Computed values

Crystal	Space group	Method	Remark	ΔE vs. BCC [meV/atom]
9R lithium metal	R3̄m, #166	PET-OMat-S (machine-learned potential)	-	-0.33
hexagonal close-packed rubidium	-	PBE	doubtful: it includes the strain energy of another functional's geometry	4.79
hexagonal close-packed potassium metal	-	PBE	doubtful: it includes the strain energy of another functional's geometry	-4.97